DFT results

Calculations on Cu2GaTe3 [Cc] with r2SCAN+rVV10 yield a compression modulus of 60 GPa.